Computed values

PBE+D3(BJ) predicts that trigonal WMoS₃Te in P3m1, no. 156 has an electron effective mass of 0.57 electron masses.
rev-vdW-DF2 predicts that Janus SnSSe in P3m1 has an electron effective mass of 0.32 electron masses.
AM05 predicts that orthorhombic SnGeSi₂O₈ in Pmmm, no. 47 has an electron effective mass of 0.30 electron masses.
optB88-vdW gives KLiTaNbO6 in C2 (remark: doubtful) an electron effective mass of 2.63 electron masses.
GFN1-xTB (tight binding) gives monoclinic ordered MoS₁.₂₅Se₀.₇₅ in Pm, no. 6 (-1.6% biaxial strain in the (001) plane) an electron effective mass of 0.86 electron masses.
r2SCAN meta-GGA predicts that monoclinic Cd₂Bi₂S₄IBr in Cm, no. 8 (+3.6% biaxial strain in the (001) plane, other dimensions held) has an electron effective mass of 0.37 electron masses.
GLLB-SC gives cubic Sr₂CaMoO₆ in Fm-3m, no. 225 an electron effective mass of 1.24 electron masses.
DFT (PBEsol) predicts that a sheet of Bi₃SbTe₆ (+1.5% biaxial strain in its plane) has an electron effective mass of 0.09 electron masses.
vdW-DF-C09 predicts that tetragonal MgTiS₃ in P4mm, no. 99 (remark: doubtful) has an electron effective mass of 0.45 electron masses.
DFT-LDA predicts that orthorhombic ZnSiO₃ in Ibam, no. 72 (-0.5% uniaxial strain along [010]) has an electron effective mass of 0.45 electron masses.
DFT (PBE) predicts that monoclinic LiAg₃I₄ in C2/m, no. 12 has an electron effective mass of 0.34 electron masses.
DFT-LDA gives AsI3 in R-3 (+1% uniaxial strain along [1-100]) an electron effective mass of 0.69 electron masses.